- Ag(110) contact to SrY<sub>2</sub>O<sub>4</sub>(001): r2SCAN+rVV10 with HSE06 band edges (remark: this method failed a lab check: a barrier's change between two metals on one substrate) n-type Schottky barrier height 2.19 eV, p-type Schottky barrier height 3.11 eV
- Ru(0001) on Sc<sub>2</sub>O<sub>2</sub>S(0001): r2SCAN+rVV10 (remark: this method failed a lab check: work of separation) work per unit area to separate the interface into two free surfaces 1.23 J/m²